Calculated properties

monoclinic ZrO₂ (P2₁/c), titanium substituting for zirconium, charge +1, spin 1/2, about C1 symmetry, nucleus: Zr with 7 O at 2.04 to 2.26 Å, 2.26 Å from the atom with the most spin by HSE06 (remark: a lower, rearranged state exists) → spin-up minus spin-down electron count in the atom's Voronoi cell -0.010 electrons, Ns↑ − Ns↓ in the atom's PAW sphere -0.002 electrons, integrated p spin density inside the atomic PAW sphere -0.001 electrons, d-orbital spin population in the atom's PAW sphere -0.008 electrons
InGaZnO₄ (P2/m), osmium substituting for gallium, Ga and Zn ordered in rows, charge +3, spin 1, about Cs symmetry, nucleus: Os with 5 O at 1.76 to 2.06 Å, part of the defect and with the most spin by HSE06 → spin-up minus spin-down electron count in the atom's Voronoi cell 1.226 electrons, Ns↑ − Ns↓ in the atom's PAW sphere 0.067 electrons, integrated p spin density inside the atomic PAW sphere 0.007 electrons, d-orbital spin population in the atom's PAW sphere 1.234 electrons, atomic f spin population ρf (PAW sphere) -0.007 electrons
4H-SiC, silicon–carbon divacancy, 4H polytype, charge 0, spin 1, on the hexagonal site of Si and the quasi-cubic site of C, about Cs symmetry, nucleus: Si with 4 C at 1.83 to 1.91 Å, 1.83 Å from the atom with the most spin, mean of 2 alike, the highest in isotropic coupling's size of 3 such by r2SCAN on HSE06 geometries (remark: the ground state is unsure) → spin-up minus spin-down electron count in the atom's Voronoi cell 0.004 electrons
Si, tin–vacancy pair, charge 0, spin 1, about D3d symmetry, nucleus: Sn with 6 Si at 2.86 Å, part of the defect, 2.86 Å from the atom with the most spin by HSE06 (remark: the ground state is unsure) → spin-up minus spin-down electron count in the atom's Voronoi cell -0.027 electrons, Ns↑ − Ns↓ in the atom's PAW sphere -0.025 electrons, integrated p spin density inside the atomic PAW sphere -0.064 electrons, d-orbital spin population in the atom's PAW sphere 0.053 electrons, atomic f spin population ρf (PAW sphere) 0.001 electrons
monoclinic HfO₂ (P2₁/c), nitrogen interstitial next to silicon substituting for hafnium, charge 0, spin 1/2, about C1 symmetry, nucleus: Si with 4 O at 1.68 to 1.85 Å and 1 N at 1.87 Å, part of the defect, 1.87 Å from the atom with the most spin by PBEsol on HSE06 geometries (remark: this charge is never the stable one) → spin-up minus spin-down electron count in the atom's Voronoi cell -0.001 electrons
zinc-blende SiGe (F-43m), missing silicon atom next to boron substituting for silicon, an ordered alloy, charge 0, spin 1/2, about Cs symmetry, nucleus: Si with 4 Ge at 2.39 to 2.44 Å, 5.91 Å from the atom with the most spin, mean of 2 alike by r2SCAN on HSE06 geometries → spin-up minus spin-down electron count in the atom's Voronoi cell 0.033 electrons
tetragonal SrTiO3 (I4/mcm), Mg on Ti's site, charge -1, spin 1/2, about C1 symmetry, nucleus: O with 2 Ti at 1.90 to 2.06 Å and 4 Sr at 2.75 to 2.79 Å, 5.18 Å from the atom with the most spin by r2SCAN on HSE06 geometries (remark: this charge is never the stable one; some of the distortion may be the host's own) → spin-up minus spin-down electron count in the atom's Voronoi cell 0.054 electrons
α-quartz SiO₂ (P3₂21), iron interstitial, charge +2, spin 2, about C1 symmetry, nucleus: Si with 4 O at 1.60 to 1.68 Å, 3.6 Å from the atom with the most spin by DD-PBE0 on HSE06 geometries → spin-up minus spin-down electron count in the atom's Voronoi cell 0.002 electrons
bixbyite In₂O₃, manganese substituting for indium, charge 0, spin 2, on the In site with 6 O at a mean 2.19 Å, about C2 symmetry, nucleus: Mn with 6 O at 1.93 to 2.30 Å, part of the defect and with the most spin by HSE06 → spin-up minus spin-down electron count in the atom's Voronoi cell 3.883 electrons, Ns↑ − Ns↓ in the atom's PAW sphere 0.031 electrons, integrated p spin density inside the atomic PAW sphere 0.029 electrons, d-orbital spin population in the atom's PAW sphere 3.779 electrons
β-Si₃N₄, gold substituting for silicon, charge +1, spin 1, about C1 symmetry, nucleus: Si with 4 N at 1.69 to 1.77 Å, 3.3 Å from the atom with the most spin by HSE06 → spin-up minus spin-down electron count in the atom's Voronoi cell 0.009 electrons, Ns↑ − Ns↓ in the atom's PAW sphere -0.002 electrons, integrated p spin density inside the atomic PAW sphere -0.003 electrons, d-orbital spin population in the atom's PAW sphere 0.009 electrons
ZrSiO₄ (I4₁/amd), missing zirconium atom, charge +1, spin 1/2, about C1 symmetry, nucleus: Zr with 8 O at 2.00 to 2.38 Å, 2.38 Å from the atom with the most spin by HSE06 (remark: the state is in doubt) → spin-up minus spin-down electron count in the atom's Voronoi cell -0.009 electrons, Ns↑ − Ns↓ in the atom's PAW sphere -0.002 electrons, integrated p spin density inside the atomic PAW sphere -0.001 electrons, d-orbital spin population in the atom's PAW sphere -0.006 electrons
BN (F-43m), missing nitrogen atom, charge 0, spin 1/2, about D2d symmetry, nucleus: B with 3 N at 1.53 to 1.60 Å, with the most spin, mean of 4 alike by r2SCAN on HSE06 geometries → spin-up minus spin-down electron count in the atom's Voronoi cell 0.193 electrons
anatase TiO₂, copper substituting for titanium, charge -1, spin 1, about D2d symmetry, nucleus: Ti with 6 O at 1.90 to 2.01 Å, 3.01 Å from the atom with the most spin, mean of 4 alike by HSE06 → spin-up minus spin-down electron count in the atom's Voronoi cell -0.004 electrons, Ns↑ − Ns↓ in the atom's PAW sphere -0.001 electrons, d-orbital spin population in the atom's PAW sphere -0.005 electrons
alpha-Al₂O₃ (R-3c), silicon substituting for aluminum, charge 0, spin 1/2, about C3 symmetry, nucleus: Si with 3 O at 1.73 Å, part of the defect and with the most spin by HSE06 (remark: this charge is never the stable one) → spin-up minus spin-down electron count in the atom's Voronoi cell 0.511 electrons, Ns↑ − Ns↓ in the atom's PAW sphere 0.267 electrons, integrated p spin density inside the atomic PAW sphere 0.131 electrons, d-orbital spin population in the atom's PAW sphere 0.006 electrons
Si₂N₂O (Cmc2₁), iron substituting for silicon, charge 0, spin 2, about C1 symmetry, nucleus: Si with 1 O at 1.62 Å and 3 N at 1.71 to 1.73 Å, 2.98 Å from the atom with the most spin by PBEsol on HSE06 geometries → spin-up minus spin-down electron count in the atom's Voronoi cell 0.015 electrons
HfSiO4 (I41/amd), P on Si's site, charge 0, spin 1/2, about C2 symmetry, nucleus: P with 4 O at 1.60 to 1.68 Å, part of the defect and with the most spin by HSE06 (remark: this charge is never the stable one) → spin-up minus spin-down electron count in the atom's Voronoi cell 0.479 electrons, Ns↑ − Ns↓ in the atom's PAW sphere 0.131 electrons, integrated p spin density inside the atomic PAW sphere 0.163 electrons, d-orbital spin population in the atom's PAW sphere 0.045 electrons